DFT results

At the r2SCAN+rVV10 level, the coincidence interface of Rh(111) with Ti(0001) (matched at 16:13 surface cells, rotated by 13.9°, Ti strained by 1.6% and 1.6%) (remark: the same calculation in r2SCAN missed its lab check; an idealized interface) shows an interfacial work of adhesion of 6.04 J m⁻².
At the PBEsol level, the fcc Rh(111) / fcc Al(111) junction (listed from the bottom up, strained by up to 2.6%, close-packed rows parallel) (remark: the same calculation in r2SCAN missed its lab check; an idealized interface) shows a Rh/Al work of adhesion, Rh lower and Al upper of 5.27 J m⁻².
At the PBEsol level, the hcp Ru(0001) / Rh2Si-terminated MnP-type RhSi(101) junction (listed from the bottom up, matched at 12:3 surface cells, strained by up to 2.1%, close-packed rows parallel) (remark: the same calculation in r2SCAN missed its lab check; an idealized interface) shows an interfacial work of adhesion, RhSi overlayer on Ru of 4.05 J m⁻².
At the RPBE level, the C54 TiSi2(001) / 4 atomic planes of bcc Mo(110) / C54 TiSi2(001) junction (stack read upward, surface cells matched 4:11:4, imposed strain up to 2.6%, close-packed-row misorientation 13° at the first interface and 13° at the second, lattice constants increasing from a to c) (remark: the same calculation in r2SCAN missed its lab check; an idealized interface) shows a W_adh between Mo and the upper TiSi2 slab of 3.53 J m⁻².
At the PBEsol level, the hcp Ru(0001) / 3 atomic planes of N-terminated rock-salt TiN(111) / hcp Ru(0001) junction (stack listed bottom to top, 9:7:9 surface unit cells, maximum strain 1.6%, twist between close-packed rows of successive crystals 19° then 19°) (remark: the same calculation in r2SCAN missed its lab check; an idealized interface) shows an adhesion strength as work of adhesion, TiN to overlying Ru of 2.94 J m⁻².
At the r2SCAN+rVV10 level, the coincidence interface of Ir(111) with bcc Ta(110) (matched at 6:5 surface cells, rotated by 19.5°, Ta strained by 0.8% and -1.3%) (remark: the same calculation in r2SCAN missed its lab check; an idealized interface) shows an interfacial work of adhesion of 6.43 J m⁻².
At the r2SCAN level, the coincidence interface of Ir(111) with β-Si3N4(0001) (matched at 25:3 surface cells, rotated by 30°, Si3N4 strained by 3.2% and 3.2%) (remark: this method missed its lab check; an idealized interface) shows an interfacial work of adhesion of 2.36 J m⁻².
At the PBEsol level, the fcc-Cu(111)/B20-PtAl(001) interface (layers listed bottom to top, 17:4 commensurate supercell, up to 1.9% strain, close-packed directions misaligned by 6° between successive crystals) (remark: the same calculation in r2SCAN missed its lab check; an idealized interface) shows an interfacial work of adhesion, PtAl overlayer on Cu of 2.50 J m⁻².